{"compound": "Si substituting for Ni at the coincidence interface of Si-terminated NiSi2(111) with Ta-terminated WC-type TaN(0001)", "system": "one antisite in an interface area of 0.88 nm², surface-cell ratio 7:12, relative rotation 10.9°, mismatch accommodated in TaN (-1%, -1%)", "method": "DFT-r2SCAN", "remark": "not checked against measurements; an idealized interface, with no sites tried inside the TaN; the host has moments that may be an artifact; the conductor would break within itself first", "ΔE_seg (free surface) for an antisite atom moving from a bulk NiSi2 substitutional site onto the NiSi2 fracture surface, negative if bound [eV]": -0.97}